Simulation summary

## RuO2 adsorbed on Al-terminated RuAl(100) precovered with 20.5 O per nm², slab cell with a surface area of 1.07 nm²
rev-vdW-DF2 results
remark: the surface itself rearranges; the layer rearranges into a higher form than its reference, and a lower one may exist; an adsorbed state may be short-lived; the layer has a lower arrangement that the search missed; may include a further rebuilding of the surface
shortest adsorbate-to-substrate Ru–Al bond distance: 2.50 Å
shortest adsorbate-to-substrate O–Al bond distance: 1.86 Å
longest ruthenium-oxygen bond length in the adsorbate: 1.94 Å